First-principles data

AlBN2 (space group Cmm2, #35) by HSE06 hybrid DFT → computed band gap E_g 3.5 eV
Au (space group Im-3m) by revPBE+SOC → average Fermi velocity 13.64 10⁵ m/s
ordered ScTa0.5Nb0.5O4 (space group P2, #3) by HSE06 hybrid DFT → computed band gap E_g 5.2 eV
ordered CuAl0.5In0.5Te2 (space group I-4, #82) by PBEsol+D3(BJ) → electron effective mass m* 0.05 m_0
NbO6RuSr2 (space group I4/m, #87), -1.5% biaxial (001) strain at constant perpendicular cell length by rSCAN → DOS near E_F (about ±0.2 eV) 0.298 states/eV per atom, spin polarization P close to the Fermi level -99.79 %, maximum atom-resolved spin moment 0.817 Bohr magnetons
AsB3NP (space group P3m1, #156) by DFT-LDA → cell volume per atom 10 Å³/atom
BBe2F2O3Rb (space group R32, #155), (0001) plane strained biaxially by -3.6% by DFT (PBEsol) → cell length a 4.288 angstrom, lattice parameter c 20.71 angstrom, crystal density 3.026 g/cc, average nearest-neighbor distance 1.598 angstrom, shortest F nearest-neighbour distance 1.542 angstrom, longest F–X distance (X = first-shell neighbor) 1.542 angstrom [experiment: unstrained BBe2F2O3Rb (R32): a = 4.434, c = 19.758 Å (single crystal, X-ray diffraction)]
ordered Sc0.5Al0.5N (space group P3m1, #156) by PET-MAD-S 1.6 (machine-learned potential) → isotropic shear modulus μ (Hill approximation) 67.29 GPa, VRH-averaged elastic modulus E 178.1 GPa, C11 266.6 GPa, C12 115.6 GPa, C13 131.8 GPa, C33 223.1 GPa